Simulation summary

Task: estimate the DFT-HSE06 result for CdMgS4Zn2 (No. 121) (uniaxial strain ∥ [110]: -0.75%).
Answer: computed VBM–CBM gap 3.21 eV

Task: estimate the optB88-vdW result for Al3AuHf3Si2 (No. 189).
Answer: density of states within about 0.2 eV of the Fermi energy 0.515 states/eV per atom

Task: estimate the DFT-HSE06 result for Ga3NSb2 (No. 36).
Answer: computed VBM–CBM gap 0.61 eV

Task: estimate the DFT (LDA) result for MoSi2Zr (No. 25) (remark: doubtful: it includes the strain energy of another functional's geometry).
Answer: formation energy per atom -0.41 eV per atom

Task: estimate the DFT-r2SCAN result for Ag3F7Sn (No. 8).
Answer: D_calc 6.131 g/cc, ⟨dNN⟩ 2.125 Å, cell length a 7.775 Å, unit-cell edge length b 7.464 Å, cell length c 6.201 Å and β (conventional cell) 120.0 °

Task: estimate the r²SCAN+rVV10 result for AlPd3 (No. 71).
Answer: density of states within about 0.4 eV of the Fermi energy 0.505 states/eV per atom

Task: estimate the r²SCAN+D3(BJ)-ATM result for ilmenite-type zinc metatitanate (uniaxial strain ∥ [0001]: +0.75%) (remark: without LO-TO splitting).
Answer: top zone-centre optical mode 708 cm-1

Task: estimate the SCAN+rVV10 result for Cd2Zn2S3Se (R3m).
Answer: conduction-band effective mass 0.15 m_e

Q: What does DFT-PBEsol give for Al2As2GaSb (No. 156) (remark: without LO-TO splitting)?
A: The top zone-centre optical mode is 363 cm-1.

Q: What does DFT-PBEsol give for As2Ba4BrH (No. 166) (biaxial ε∥ = +1.5%, (0001) plane) (remark: doubtful)?
A: The static dielectric constant κ is 19.6.

Q: What does PET-OMat-S (machine-learned potential) give for Al3SnCu2 (Fmm2)?
A: The speed of sound (shear waves, polycrystal) is 2.228 km s⁻¹ and the θD from elastic constants is 293.1 K.

Q: What does DFT (LDA) give for As2SSc3 (No. 164)?
A: The density of states within about 0.2 eV of the Fermi energy is 0.320 states/eV per atom.

Task: estimate the WC result for AlPt6Zr (No. 123).
Answer: computed VBM–CBM gap 0.00 eV

Q: What does DFT-r2SCAN give for C6Ti5V (No. 164)?
A: The density of states within about 0.4 eV of the Fermi energy is 0.218 states/eV per atom.

Task: estimate the DFT-HSE06 result for RuPt5 (Cmmm).
Answer: density of states within about 0.2 eV of the Fermi energy 1.079 states/eV per atom, Hill shear modulus 84.81 GPa, Hill-averaged Young's modulus 231.6 GPa, Poisson's ratio (Hill) 0.365, longitudinal wave velocity of the polycrystalline aggregate 4.458 km s⁻¹ and speed of sound (shear waves, polycrystal) 2.054 km s⁻¹

Task: estimate the DFT-r2SCAN result for Bi3Mn6S2Se (No. 12).
Answer: volume per atom 21.3 A^3/atom